{"compound": "alpha-quartz GeO2", "space_group": "P3121", "system": "N on O's site, charge 0, spin 1/2, about C1 symmetry, nucleus: Ge with 3 O at 1.74 to 1.75 Å and 1 N at 1.82 Å, 1.82 Å from the atom with the most spin, mean of 2 alike", "method": "PBEsol on HSE06 geometries", "remark": "the isotropic part lacks core polarization", "isotropic ⁷³Ge hyperfine constant [MHz]": 22.0, "anisotropic ⁷³Ge hyperfine coupling constant b (A∥ = a + 2b) [MHz]": -0.50}
{"compound": "zinc-blende SiGe", "system": "nitrogen incorporated on the silicon sublattice, an ordered alloy, charge 0, spin 1/2, about Td symmetry, nucleus: Ge with 4 Si at 2.40 to 2.41 Å, 8.05 Å from the atom with the most spin, mean of 12 alike", "method": "DD-PBE0 on HSE06 geometries", "remark": "rough, as it's sensitive to the k-mesh; the isotropic part lacks core polarization", "isotropic ⁷³Ge hyperfine constant [MHz]": -4.98, "anisotropic ⁷³Ge hyperfine coupling constant b (A∥ = a + 2b) [MHz]": -0.09}
{"compound": "germanium (Ge)", "system": "vacancy, at the measured lattice, charge -3, spin 1/2, about C1 symmetry, nucleus: Ge with 4 Ge at 2.46 to 2.52 Å, 5.63 Å from the atom with the most spin", "method": "PBEsol on HSE06 geometries", "remark": "probably depends on the cell's size; sensitive to the k-mesh; the isotropic part lacks core polarization", "isotropic ⁷³Ge hyperfine constant [MHz]": -5.50, "anisotropic ⁷³Ge hyperfine coupling constant b (A∥ = a + 2b) [MHz]": -0.88}
{"compound": "α-quartz silica", "space_group": "P3_221", "system": "pair made of arsenic incorporated on the silicon sublattice and germanium incorporated on the silicon sublattice, charge 0, spin 1/2, about C1 symmetry, nucleus: Ge with 4 O at 1.71 to 1.75 Å, part of the defect, 3.0 Å from the atom with the most spin", "method": "DD-PBE0 on HSE06 geometries", "remark": "this charge is never the stable one; the isotropic part lacks core polarization", "isotropic ⁷³Ge hyperfine constant [MHz]": 10.5, "anisotropic ⁷³Ge hyperfine coupling constant b (A∥ = a + 2b) [MHz]": 0.41}